[DFT-r2SCAN] HfTa5 (Cmmm, orthorhombic): formation energy per atom = 0.1 eV atom⁻¹
[DFT-r2SCAN] InNb6Te3Se5 (P-6): Te 5s-band center vs. E_F (occupied states) = -12.02 eV, Te 5p electron count per atom (filled states) = 4.2, Te 5p-band center vs. E_F (occupied states) = -3.65 eV, Se 4p electron count per atom (filled states) = 4.4, Se 4p-band center vs. E_F (occupied states) = -4.32 eV
[DFT-r2SCAN] Sc2V4Co3C3 (C2/c, monoclinic): average volume per atom = 12 Å3/atom
[r2SCAN + spin-orbit coupling] (NO2)2(S3O10) (Cc): hole-band spin splitting = 0.00 meV, spin-splitting energy ΔE (CB) = 0.00 meV
[r2SCAN+U+rVV10] K2MoI4Cl2 (C2/m, monoclinic): E above hull = 96 meV/atom, volumetric mass density = 4.04 g/cm^3, E_form (SOC) = -1.135 eV atom⁻¹
[DFT-r2SCAN] La2Ni3GaSn4 (P-4m2, tetragonal): absorption cross section per particle volume (C_abs/V) for a small sphere immersed in water, 400 to 700 nm = 15 μm²/μm³, absorption cross section per particle volume (C_abs/V) for a small sphere immersed in water, 700 to 1350 nm = 6.6 μm²/μm³
[DFT-r2SCAN] Sc2AuAl3 (Pmm2): Sc 3d partial density of states at the Fermi level per eV per Sc atom = 1.02, Au 5d partial density of states at the Fermi level per eV per Au atom = 0.11, Al 3p partial density of states at the Fermi level per eV per Al atom = 0.27
[DFT-HSE06] Ag3F4 (I4/mmm, tetragonal): highest Ag on-site moment magnitude within atom-centered spheres = 0.26 μB, highest F on-site moment magnitude within atom-centered spheres = 0.14 μB
[DFT-r2SCAN] LaCu4AsP2 (P4/nmm, tetragonal): interband contribution to ε_2 at 0.5 eV = 8.5, interband contribution to ε_2 at 0.75 eV = 3.0, interband contribution to ε_2 at 1 eV = 6.4, interband contribution to ε_2 at 1.25 eV = 9.8, interband contribution to ε_2 at 1.5 eV = 21, interband contribution to ε_2 at 2 eV = 20
[DFT-r2SCAN] FeCo6Ga5 (Cmmm, orthorhombic): Fe 3d electron count per atom (filled states) = 6.6, Fe 3d-band center vs. E_F (occupied states) = -3.38 eV, Co 3d electron count per atom (filled states) = 8.0, Co 3d-band center vs. E_F (occupied states) = -1.93 eV, Ga 4s electron count per atom (filled states) = 1.1, Ga 4s-band center vs. E_F (occupied states) = -7.74 eV
[DFT-r2SCAN] Cu3Au4Al2 (C2/m, monoclinic): Al-site V_zz = 0.63 ×10²¹ V/m², EFG asymmetry parameter η at the Al site = 0.43, Al quadrupolar coupling magnitude = 2.23 MHz, maximum aluminum nuclear quadrupole resonance (NQR) frequency = 0.647 MHz
[DFT-r2SCAN] Y2RuIrZn (Imm2, orthorhombic): interband contribution to ε_2 at 3 eV = 17, interband contribution to ε_2 at 5 eV = 6.1
[r2SCAN+rVV10] Ca2SnTe3 (Immm, orthorhombic): average volume per atom = 32 Å3/atom
[r2SCAN+U] chromium(II,III) fluoride (C2/c, monoclinic): rigidity modulus = 33.3 GPa, tensile modulus = 81.1 GPa, Poisson's ratio = 0.22, volumetric mass density = 3.70 g/cm^3, bulk modulus (K) = 43.9 GPa, elastic anisotropy (universal index) = 3.7
[DFT-r2SCAN] Ti5VIr6 (Immm, orthorhombic): V-site V_zz = -2.04 ×10²¹ V/m², EFG asymmetry parameter η at the V site = 0.20, V quadrupolar coupling magnitude = 2.57 MHz, maximum vanadium nuclear quadrupole resonance (NQR) frequency = 0.548 MHz
[r2SCAN+rVV10] C16H14N3O4Re (P21, monoclinic): N 2p electron count per atom (filled states) = 3.3, barycentre of the filled part of the N 2p band referenced to the valence band edge E_v = -5.33 eV, H 1s electron count per atom (filled states) = 0.6, barycentre of the filled part of the H 1s band referenced to the valence band edge E_v = -6.20 eV, Re 5d electron count per atom (filled states) = 5.6, barycentre of the filled part of the Re 5d band referenced to the valence band edge E_v = -3.03 eV
[DFT-r2SCAN] CaInGa (C2/m): g(E_F) = 0.37 per eV per atom
[DFT-r2SCAN] NbGa2Al (I-4m2, tetragonal): interband contribution to ε_2 at 0.5 eV = 4.3, interband contribution to ε_2 at 0.75 eV = 8.7, interband contribution to ε_2 at 1 eV = 11, interband contribution to ε_2 at 1.25 eV = 12, interband contribution to ε_2 at 1.5 eV = 14, interband contribution to ε_2 at 2 eV = 27
[DFT-r2SCAN] Ba2MgZn3Ga4 (P-4m2, tetragonal): average Ba Bader charge = 1.20 e, average Mg Bader charge = 1.41 e, average Zn Bader charge = -0.32 e, average Ga Bader charge = -0.71 e
[r2SCAN shifted to the HSE06 gap] AlW4Se8 (F-43m): long-wavelength index of refraction = 3.34, electronic dielectric constant = 11.2, n(589 nm) = 3.76, direct absorption onset at α = 1 μm⁻¹ = 1.05 eV, calculated E_onset − E_g = 0.17 eV, direct absorption onset at α = 10 μm⁻¹ = 1.31 eV
[DFT-r2SCAN] YAuIn (P-62m, hexagonal): Y-site V_zz = -3.45 ×10²¹ V/m², EFG asymmetry parameter η at the Y site = 0.70, In-site V_zz = -6.61 ×10²¹ V/m², EFG asymmetry parameter η at the In site = 0.45, In quadrupolar coupling magnitude = 123 MHz, maximum indium nuclear quadrupole resonance (NQR) frequency = 20.2 MHz
[DFT-r2SCAN] Na3Y3MnS8 (R-3m, rhombohedral): E above hull = 67 meV/atom, cohesive energy of the solid = 4.64 eV atom⁻¹, volumetric mass density = 3.10 g/cm^3
[DFT-r2SCAN] K2AgH3 (Cmce, orthorhombic): Ag-site V_zz = 5.50 ×10²¹ V/m², EFG asymmetry parameter η at the Ag site = 0.83
[DFT-r2SCAN] Nd4N2Se3 (C2/c): average Nd Bader charge = 1.89 e, average N Bader charge = -1.74 e, average Se Bader charge = -1.35 e
[r2SCAN shifted to the HSE06 gap] LaYZr2O7 (Imma, orthorhombic): direct absorption onset at α = 1 μm⁻¹ = 5.65 eV, calculated E_onset − E_g = 0.67 eV, direct absorption onset at α = 10 μm⁻¹ = 6.32 eV, coefficient of direct absorption for 589 nm light = 0.00 per μm, ideal solar cell efficiency for a 0.5 μm thick absorber with direct absorption only = 0.0 %
[DFT-r2SCAN] Ca3Np2PuN6 (C2/m, monoclinic): saturation magnetic polarisation J_s = 0.64 T, spin polarisation P(E_F) = 100 %
[DFT-r2SCAN] Hf2IrCu (P4/mmm, tetragonal): average volume of hafnium atoms by Bader partitioning = 13.6 Å3, average volume of iridium atoms by Bader partitioning = 24.3 Å3, average volume of copper atoms by Bader partitioning = 16.8 Å3
[r2SCAN+rVV10] C19H13Cl2NO2S (P-1, triclinic): average C Bader charge = 0.16 e, average H Bader charge = 0.07 e, average O Bader charge = -1.20 e, average N Bader charge = -1.30 e, average S Bader charge = 0.12 e, average Cl Bader charge = -0.21 e
[DFT-r2SCAN] Na3MnCr3Se8 (R-3m): average volume per atom = 22 Å3/atom
[DFT-r2SCAN] L21 Pd2TiIn: bulk modulus K = 158 GPa
[r2SCAN+rVV10] Y3BiTe2 (Immm, orthorhombic): bandwidth of hyperbolic dispersion = 0.00 eV, average interband ε₂ between 800 and 2500 nm = 2.1
[DFT-r2SCAN] Mg3Pt12In (P4/mmm, tetragonal): wavelength at the reflectance minimum = 670 nm, dip reflectance = 61 %